Simulation summary

HfN (space group P63/mmc); r²SCAN; average QTAIM atomic volume of Hf: 11.5 Å³; average QTAIM atomic volume of N: 11.7 Å³
Lu6Mn23 (space group Fm-3m); r²SCAN; average QTAIM atomic volume of Lu: 18.3 Å³; average QTAIM atomic volume of Mn: 16.7 Å³
MoPt₂ (space group #63); r²SCAN; average QTAIM atomic volume of Mo: 12.6 Å³; average QTAIM atomic volume of Pt: 16.4 Å³
Y₃Te₂ (space group #166); r2SCAN+rVV10; average QTAIM atomic volume of Y: 25.0 Å³; average QTAIM atomic volume of Te: 39.3 Å³
Fr₂Tl₃F₅ (space group #12); r²SCAN; average QTAIM atomic volume of Fr: 39.0 Å³; average QTAIM atomic volume of Tl: 29.4 Å³; average QTAIM atomic volume of F: 16.4 Å³
Eu3Rh2B2N3 (space group I4/mmm); r²SCAN; average QTAIM atomic volume of Eu: 16.9 Å³; average QTAIM atomic volume of Rh: 16.1 Å³; average QTAIM atomic volume of B: 5.3 Å³; average QTAIM atomic volume of N: 15.8 Å³
Cs₃WF₆ (space group #128); r2SCAN+U; average QTAIM atomic volume of Cs: 36.2 Å³; average QTAIM atomic volume of W: 14.0 Å³; average QTAIM atomic volume of F: 16.9 Å³
Fe₃Co₃Si₂ (space group #47); r²SCAN; average QTAIM atomic volume of Fe: 10.2 Å³; average QTAIM atomic volume of Co: 11.2 Å³; average QTAIM atomic volume of Si: 11.6 Å³
CsCu₂TcI₈ (space group #12); r2SCAN+U+rVV10; average QTAIM atomic volume of Cs: 41.8 Å³; average QTAIM atomic volume of Cu: 16.3 Å³; average QTAIM atomic volume of Tc: 16.1 Å³; average QTAIM atomic volume of I: 42.6 Å³
Zr3V2Ga3 (space group P63/mcm); r²SCAN; average QTAIM atomic volume of Zr: 17.2 Å³; average QTAIM atomic volume of V: 13.3 Å³; average QTAIM atomic volume of Ga: 21.6 Å³
PtZn₅ (space group #12); r²SCAN; average QTAIM atomic volume of Pt: 20.4 Å³; average QTAIM atomic volume of Zn: 12.7 Å³
B33 HfNi (space group #63); r²SCAN; average QTAIM atomic volume of Hf: 14.3 Å³; average QTAIM atomic volume of Ni: 17.7 Å³
CaCu₉Sn₂ (space group #127); r²SCAN; average QTAIM atomic volume of Ca: 13.1 Å³; average QTAIM atomic volume of Cu: 13.5 Å³; average QTAIM atomic volume of Sn: 20.5 Å³
CaCu₁₀In (space group #47); r²SCAN; average QTAIM atomic volume of Ca: 13.0 Å³; average QTAIM atomic volume of Cu: 13.9 Å³; average QTAIM atomic volume of In: 19.1 Å³
C14H18Ag2Br4N2 (space group P21/c); r2SCAN+rVV10; average QTAIM atomic volume of Ag: 22.2 Å³; average QTAIM atomic volume of C: 10.3 Å³; average QTAIM atomic volume of N: 10.8 Å³; average QTAIM atomic volume of H: 6.0 Å³; average QTAIM atomic volume of Br: 37.6 Å³
Ti₅TaOs₄ (space group #123); r²SCAN; average QTAIM atomic volume of Ti: 9.1 Å³; average QTAIM atomic volume of Ta: 21.8 Å³; average QTAIM atomic volume of Os: 21.1 Å³
NiSeO₂ (space group #1); r2SCAN+U; average QTAIM atomic volume of Ni: 11.7 Å³; average QTAIM atomic volume of Se: 19.5 Å³; average QTAIM atomic volume of O: 13.9 Å³
GaVF4 (space group C2/c); r2SCAN+U; average QTAIM atomic volume of Ga: 21.3 Å³; average QTAIM atomic volume of V: 7.8 Å³; average QTAIM atomic volume of F: 13.4 Å³
MgNi₄O₅(O₂)₂ (space group #13); r2SCAN+U; average QTAIM atomic volume of Mg: 5.1 Å³; average QTAIM atomic volume of Ni: 10.0 Å³; average QTAIM atomic volume of O: 13.7 Å³
CaLa (space group #59); r²SCAN; average QTAIM atomic volume of Ca: 23.3 Å³; average QTAIM atomic volume of La: 57.0 Å³
ScMn₃Si₂ (space group #191); r²SCAN; average QTAIM atomic volume of Sc: 11.7 Å³; average QTAIM atomic volume of Mn: 14.2 Å³; average QTAIM atomic volume of Si: 17.0 Å³
La₉Ga₄ (space group #87); r²SCAN; average QTAIM atomic volume of La: 29.7 Å³; average QTAIM atomic volume of Ga: 33.3 Å³
BaCa₂F₆ (space group #12); r²SCAN; average QTAIM atomic volume of Ba: 25.4 Å³; average QTAIM atomic volume of Ca: 12.2 Å³; average QTAIM atomic volume of F: 18.2 Å³
ZnPt₂O₆ (space group #162); r²SCAN; average QTAIM atomic volume of Zn: 9.1 Å³; average QTAIM atomic volume of Pt: 11.8 Å³; average QTAIM atomic volume of O: 11.0 Å³
Zr₂Ag (space group #12); r²SCAN; average QTAIM atomic volume of Zr: 20.1 Å³; average QTAIM atomic volume of Ag: 23.4 Å³
RbZn₂P₃O₁₀ (space group #15); r²SCAN; average QTAIM atomic volume of Rb: 28.2 Å³; average QTAIM atomic volume of Zn: 11.2 Å³; average QTAIM atomic volume of P: 2.9 Å³; average QTAIM atomic volume of O: 17.9 Å³
Sc₃HfNi₂ (space group #26); r²SCAN; average QTAIM atomic volume of Sc: 12.5 Å³; average QTAIM atomic volume of Hf: 18.7 Å³; average QTAIM atomic volume of Ni: 27.1 Å³
LaCuGe (space group #194); r²SCAN; average QTAIM atomic volume of La: 22.4 Å³; average QTAIM atomic volume of Cu: 17.8 Å³; average QTAIM atomic volume of Ge: 25.9 Å³
Y6C2PSe3 (space group C2/m); r²SCAN; average QTAIM atomic volume of Y: 14.9 Å³; average QTAIM atomic volume of C: 22.4 Å³; average QTAIM atomic volume of P: 28.9 Å³; average QTAIM atomic volume of Se: 30.8 Å³
Co5Pd (space group Cmmm); r²SCAN; average QTAIM atomic volume of Co: 10.9 Å³; average QTAIM atomic volume of Pd: 15.1 Å³
Ca₂Rh₃PdGa₄ (space group #115); r²SCAN; average QTAIM atomic volume of Ca: 13.6 Å³; average QTAIM atomic volume of Rh: 23.3 Å³; average QTAIM atomic volume of Pd: 20.8 Å³; average QTAIM atomic volume of Ga: 15.8 Å³
Ti2Pd4Au3 (space group C2/m); r²SCAN; average QTAIM atomic volume of Ti: 9.7 Å³; average QTAIM atomic volume of Pd: 16.4 Å³; average QTAIM atomic volume of Au: 18.6 Å³